crystal	symmetry	system	theory	remark	result
gas-phase reaction FeCl3 → FeCl2 + Cl	-	-	a collision-limit estimate on PBE0-D3(BJ)	not checked against measurements	upper-bound log10 k(p→∞) at 200 °C, with k in s⁻¹ -9.9; upper-bound log10 k(p→∞) at 300 °C, with k in s⁻¹ -5.4; upper-bound log10 k(p→∞) at 400 °C, with k in s⁻¹ -2.2
reaction Ta((CH3)3CN)(N(CH3)2)3(g) → Ta(s) + CH3C(CH2)CH3(g) + 3 CH3NCH2(g) + 2 H2(g) + 1/2 N2(g)	-	-	RPBE//rev-vdW-DF2	this method missed its lab check, putting depositions too far uphill	ΔEel for the reaction 4.52 eV; reaction Gibbs energy at 200 °C with all gaseous species at partial pressures of 1 bar -0.14 eV; reaction Gibbs energy at 300 °C with all gaseous species at partial pressures of 1 bar -0.96 eV; reaction Gibbs energy at 400 °C with all gaseous species at partial pressures of 1 bar -1.78 eV
gas-phase reaction AlCl2(O2CH) → AlHCl2 + CO2	-	-	transition-state theory on CCSD(T)//PBE0-D3(BJ)	not checked against measurements	log10 of the HPL rate constant k∞ in s⁻¹ at 200 °C -8.0; log10 of the HPL rate constant k∞ in s⁻¹ at 300 °C -4.2; log10 of the HPL rate constant k∞ in s⁻¹ at 400 °C -1.5
β-Si3N4 (0001) facet functionalized with NH2 at 6.0/nm² and NH at 6.0/nm²	-	F atom (in ClF, which has no bond to the surface; bonded to Cl; accepting an H bond from N) of reacted ClF3 (split into ClF2 (with no bond to the surface) and F (on N)), θ = 0.67 nm⁻²	HSE06 ΔSCF on r2SCAN+rVV10 geometries	not checked against measurements; other products may be lower; less sure, as electrons probably drifted into a level that the hole pulls down	core-level shift (CLS) of F 1s with respect to the mean over the distinct F atoms bound to Cl in the free ClF3 molecule -4.71 eV
gaseous AgS	-	name: silver monosulfide	ωB97M-V//ωB97X-D3(BJ)	-	contribution of sulfur 3p atomic orbitals to the molecular orbital that loses an electron on vertical ionization 96 %; RMS radius of the orbital vacated by vertical ionization 1.4 Å
polar orthorhombic (Pca21) ZrO2 with Sr on 6.25% of the cation sites and Mo on 6.25% of the cation sites	-	stress-free, one quasi-random Zr28Sr2Mo2O64 cell	LDA	functionals disagree widely	one third of the trace of the static dielectric tensor at fixed strain 28.7; static dielectric constant along the long a axis at fixed strain 23.3; low-frequency dielectric constant along [010], clamped cell 30.9; εc at fixed strain (static, polar axis) 32.1
c-Si	-	Sb_Si–Au_Si center, μ_tot(q = 0) = 2 μB, μ_tot(q = -1) = 1 μB	r2SCAN	the spin is unsure; the carrier changes its orbital on the way; such barriers missed their lab check, and real ones can be far lower	non-radiative electron-capture barrier by Marcus theory, starting from charge state 0 0.01 eV; Marcus barrier for hole capture in charge state -1 0.43 eV
the gas-phase protolysis TiF4 + HCl → TiClF3 + HF	-	-	transition-state theory with Eckart tunneling on r2SCAN-D4//ωB97X-D3(BJ)	the same calculation in ωB97M-V missed its lab check on rates	log10 of the high-pressure-limit rate constant (cm³ molecule⁻¹ s⁻¹) at 100 °C -17.8; log10 of the high-pressure-limit rate constant (cm³ molecule⁻¹ s⁻¹) at 200 °C -16.7; log10 of the high-pressure-limit rate constant (cm³ molecule⁻¹ s⁻¹) at 300 °C -15.9; log10 of the high-pressure-limit rate constant (cm³ molecule⁻¹ s⁻¹) at 400 °C -15.4
short-circuited SrRuO3/PbTiO3/SrRuO3 (001) capacitor with a tetragonal P4mm film and RuO2-terminated electrodes	-	17 cation layers, PbO-terminated, -1% biaxial strain, cubic perovskite SrRuO3 strained to match the film, abrupt interfaces, single domain	RPBE on r2SCAN+rVV10 geometries	the same calculation in r2SCAN+rVV10 missed its lab check; sensitive to spin; carriers spilled into the film in r2SCAN+rVV10, so barriers and fields reflect a pinned band edge, not the interface; includes any change in the interface's bonding	Φn(P away from electrode) − Φn(P toward electrode) 1.38 eV
a-SiO2 with 1.4 free OH/nm²	-	one impact of a neutral 5 eV H atom, incident along the normal, aimed at a point 0.1 Å from the highest Si atom, on a line that passes 1.28 Å from O at the top and 1.96 Å from H 0.1 Å above the top, slab at 0 K, depths below the host's highest atom, negative above it	r2SCAN molecular dynamics	one trajectory, not a mean; a learned potential made the glass	nearest-neighbor distance of the projectile at t = 13 fs 1.85 Å; nearest-neighbor distance of the projectile at t = 15.2 fs 2.40 Å; nearest-neighbor distance of the projectile at t = 17.3 fs 2.91 Å
amorphous multicomponent oxide with In, Ga and Zn cations in a mole ratio of 5:1:3	-	O atom (bonded to 4 In; 2.65 Å from the defect) at interstitial H (charge +1; as a hydroxyl; nearest metals In at 2.5 Å, In at 2.5 Å, In at 3.0 Å, In at 3.0 Å and In at 3.0 Å)	r2SCAN	such values missed their lab check; a learned potential made the glass	¹⁷O NMR quadrupolar coupling parameter C_Q 3.01 MHz; EFG asymmetry parameter η 0.56
bare, unpassivated (10-10) AlN	-	F atom (in F3S; bonded to S; one of 3 alike) of reacted SF6 (split into F3S (on N) and 3 × F (on Al)), θ = 1.08 nm⁻²	r2SCAN on r2SCAN+rVV10 geometries	other products may be lower; less sure, as electrons probably drifted into a level that the hole pulls down	Bader charge of F with the core hole (hole charge included) 0.01 e; adsorbate Bader electron gain in the core-hole state (overstates charge transfer) 0.54
anatase TiO2	I41/amd	Al on Ti's site	G₀W₀@r2SCAN + r2SCAN relaxation energies	a charge may not be stable; the carriers may be the host's own; the host's gap is unsure; the carriers probably lie mostly on the host's atoms; not converged with the cell's size; not checked against measurements	trap level Et − Ev (+2/+3) -0.05 eV
gas-phase electron-impact dissociative ionization YOCl + e⁻ → O⁺ + YCl + 2e⁻	-	-	r2SCAN-D4//ωB97X-D3(BJ)	not checked against measurements	minimum energy thermochemically required for the reaction at 0 K 20.82 eV
SiH3Cl on unpassivated RuAl(110)	-	coverage 1.00 per nm², reacted: split into SiH (on Ru), 2 × H (on Ru) and Cl (on Al and Ru), 2 Si-H and 1 Si-Cl bonds opened	vdW-DF2	the same calculation in r2SCAN+rVV10 missed its lab check; other products may be lower	adsorption energy of the reacted state relative to the gas-phase molecule (negative if exothermic) -2.07 eV
single Ni atom on free-standing monolayer 1H-MoSe2 with one Se of the top layer substituted by O	-	-	rev-vdW-DF2 on r2SCAN+rVV10 geometries	not checked against measurements; the path crosses beside the opening; a trap on the path costs more to leave	Eb(top→bottom) through the sheet, referenced to the landing site 0.92 eV; Ea for penetration of the sheet from below, from the landing site 1.24 eV